{"compound": "tetragonal ScMn₂Co₄Ga (113) surface", "space_group": "P4/mmm, no. 123", "method": "r2SCAN", "surface energy γ [J m⁻²]": 1.91}
{"compound": "orthorhombic CuB₆AsSe", "space_group": "Pmna, no. 53", "method": "HSE06", "calculated electronic band gap [eV]": 1.24}
{"compound": "rhombohedral NaNbO₂", "space_group": "R3m, no. 160", "system": "temperature: 300", "method": "HSE06", "κL along the highest-κL direction (BTE, HSE06, 300 K) [W/mK]": 38.40, "κL,avg (300 K, isotopically pure, BTE, HSE06) [W/mK]": 28.26, "four-phonon scattering fraction for heat-carrying phonons at 300 K (BTE, HSE06) [%]": 8.8, "κ-weighted median phonon MFP (HSE06, BTE, 300 K) [nm]": 35.7, "lattice thermal conductivity along the a axis at 300 K from the Boltzmann transport equation with HSE06 [W/mK]": 38.40, "phononic thermal conductivity κph parallel to the crystallographic b axis at 300 K from the BTE at the HSE06 level [W/mK]": 38.40}
{"compound": "cubic K₈SnSb₄", "space_group": "Fd-3m, no. 227", "system": "temperature: 300", "method": "r2SCAN", "lattice contribution to the c-axis thermal conductivity at 300 K from Boltzmann transport theory at the r2SCAN level [W/mK]": 0.78}
{"compound": "MgS2", "space_group": "Pa-3", "system": "wavelength: 193", "method": "HSE06", "n(193 nm, HSE06)": 3.47, "birefringence at 193 nm from the HSE06 band structure": 0.000}
{"compound": "Ir4Ge5Te3", "space_group": "P1", "system": "(100) surface", "method": "r2SCAN+rVV10", "surface energy γ [J m⁻²]": 1.11}
{"compound": "tetragonal HgBeTe₂", "space_group": "I-42d, no. 122", "method": "a learned potential, on a structure that the potential relaxed and DFT didn't", "equilibrium volume V0 from ML force field relaxation only (no DFT relaxation) [Å³ per atom]": 27.00, "energy of formation ΔEf from a machine-learned interatomic potential at the geometry optimized with that potential rather than DFT [eV/atom]": -0.356, "MLP-predicted formation energy with respect to competing phases for a structure relaxed by the MLP only, without DFT [meV per atom]": 14}
{"compound": "rhombohedral caesium bromate", "space_group": "R3m, no. 160", "experimental value": "formation enthalpy = -374.5 kJ/mol (single crystal, 298 K)", "method": "r2SCAN", "enthalpy of formation [eV/atom]": -0.69}